Formula, Space group, Functional, Result
monoclinic Cu2 Ir1 Pt4 Rh2, "C2/m, monoclinic", r²SCAN+rVV10, net magnetization 0.0 μB per atom
CuZn2GaS4, I-42m, hybrid DFT (HSE06), "calculated smallest direct band-gap energy E_g,dir 2.63 eV"
hexagonal K1 P2 Pd2 Y1, "P6₃/mmc, hexagonal", anisotropic Eliashberg theory in PBEsol, T_c obtained by solving the anisotropic Eliashberg equations 4.2 K
tetragonal Bi1 K1 O1 Se1, "P4/nmm, tetragonal", "PBEsol, harmonic", "lowest zone-centre optic phonon wavenumber calculated with PBEsol (negative when imaginary) 26 1/cm; highest Γ-point phonon frequency without LO-TO splitting (PBEsol) 600 1/cm; lowest phonon frequency at cell-doubling q-points (PBEsol, negative if imaginary) 14 1/cm; PBEsol frequency of the most unstable phonon mode (negative, or 0 if no mode is unstable) 0 1/cm; maximum phonon frequency (PBEsol) 614 1/cm; average phonon frequency (PBEsol) 148 1/cm"